First-principles data

Formula  Space group  Case  Functional  Result
(110) PrSiP3 surface  Pna21, orthorhombic  terminated by half a plane of P over SiP, Pr, Pr, P, SiP (out of SiP2) and P  DFT (r2SCAN)  displacement of surface phosphorus atoms away from the middle of the slab 0.31 Å
Ag0.75Cu0.25InSe2  I-42d, tetragonal  chemically disordered alloy  hybrid DFT (HSE06)  calculated energy gap 0.86 eV
monoclinic gallium oxide  -  Ge-S pair (Ge(Ga)–S(O))  PBE0  binding energy (energy released on pairing) for (Ge(Ga)-S(O))^{3+} formed from Ge(Ga)^{+} + S(O)^{2+} -0.99 eV; binding energy (energy released on pairing) for (Ge(Ga)-S(O))^{+} formed from Ge(Ga)^{+} + S(O)^{0} -0.15 eV
Ba3LaPt2O9  C2/c  (100) surface, ending in half a plane of O over half a plane of O and O  DFT (r2SCAN)  mean tensile surface stress (τ11 + τ22)/2 0.2 N/m